Calculated properties

Br2 Cl2 Li2 Mg1 (space group Cmmm)
functional: MS1
electron effective mass m*: 0.36 m_0

Ba1 Bi1 I1 Sr1 (space group R3m)
functional: HISS
electron effective mass m*: 0.39 m_0

Hf1 N2 O1 Zr1 (space group I4mm)
functional: r2SCAN meta-GGA
remark: doubtful
electron effective mass m*: 0.36 m_0

Bi3 S4 Sb1 Te2 (space group Cm)
functional: r²SCAN+D3(BJ)
electron effective mass m*: 0.30 m_0

ordered Sr0.5Ca0.5AgP (space group P-3m1)
functional: r2SCAN meta-GGA
remark: doubtful
electron effective mass m*: 0.98 m_0

KNaIn2I2Br2 (space group P2/m)
functional: DFT (PBEsol)
electron effective mass m*: 0.37 m_0

KNa2P (space group Pmmn)
functional: rMS-RPBEl
electron effective mass m*: 0.15 m_0

C3 Hf1 Si2 (space group Imm2)
functional: HSE06 hybrid DFT
electron effective mass m*: 0.32 m_0

Al1 In2 O6 Sc1 (space group C2/m)
functional: r2SCAN meta-GGA
electron effective mass m*: 0.33 m_0

Br1 Ca1 Cl2 Sb1 Sr2 (space group P4/mmm)
functional: DFT (PBEsol)
electron effective mass m*: 0.38 m_0

Ga1 Te3 Y1 (space group Cmc21)
functional: rVV10
remark: doubtful: the gap is so narrow that the bands may be inverted
electron effective mass m*: 0.38 m_0

Mg3Nb2O8 (space group R-3m)
functional: DFT (PBEsol)
remark: doubtful
electron effective mass m*: 2.24 m_0

Li1 Na1 Se1 (space group P4/nmm)
functional: vdW-DF-cx
electron effective mass m*: 0.24 m_0

Al3 As2 P1 (space group Imm2)
functional: DFT (PBEsol)
remark: doubtful
electron effective mass m*: 0.31 m_0

Ag1 As1 Sc2 Se2 (space group I-4m2)
functional: optB88-vdW
electron effective mass m*: 1.23 m_0

Ca1 H1 Mg1 P1 (space group P4/nmm)
functional: DFT (PBEsol)
electron effective mass m*: 0.40 m_0